At the HSE06 level, Al₄ZnPd₃Sr₂ in P-4m2 shows a density of states within about 0.4 eV of the Fermi level of 0.456 states/eV per atom.

At the r2SCAN level, the HfTe₄ (110) surface in P4/mcc (film 9.2 angstroms in thickness) shows a mean distance to the nearest neighbour of 2.807 Å, a distance between the film's outermost nuclei of 8.736 Å and a shortest distance between two atoms of 2.740 Å.